La3Si6N11 in P4bm, #100 / HSE06, of the electrons alone, at long wavelengths / optical refractive index: 2.200 / birefringence Δn: 0.067
ZnInAsS in R3m, #160 / HSE06+D3 / V/N: 23.5 Å3/atom
TbNb6Sn6 in P6/mmm, (10-11) surface / r²SCAN / surface formation energy: 1.59 J m-2
defect chalcopyrite mercury thiogallate in I-4, #82 / ensemble Monte Carlo (on r2SCAN's valleys corrected by HSE06) / electron v_avg from x = 0 to 50 nm under an applied field of 100 kV/cm: 1.89 10⁷ cm/s / drift velocity of electrons in an electric field of 100 kV/cm: 1.53 10⁷ cm/s
Cu2MgSnTe4 in I-4, #82 / r2SCAN+rVV10 / formation energy per atom: -0.35 eV per atom
Ag3AsSe4 in Pmn21, #31, (101) face / r2SCAN+rVV10 / surface formation energy: 0.39 J m-2
tetradymite-type Sb2Te2Se / Boltzmann equation in r2SCAN+rVV10 / fraction of the phonon thermal conductivity carried by interband tunneling at 300 K (r2SCAN BTE): 8.46 % / κL,max/κL,min at 300 K (r2SCAN, BTE): 3.73 / smallest principal value of the lattice thermal conductivity tensor at 300 K from r²SCAN with van der Waals interactions: 0.681 W/(m·K) / mean phonon Γ/ω (r2SCAN+vdW, 300 K): 3.4 % / κl,avg (300 K, phonon BTE, r2SCAN): 1.92 W/(m·K)
MgIr2 in Cmcm, #63 / r2SCAN+rVV10 / net magnetization: 0.00 μB/atom